Formula	Space group	Method	Surface energy [J/m2]
cubic MgZrCo₄ (111) surface	F4̄3m	r2SCAN	2.11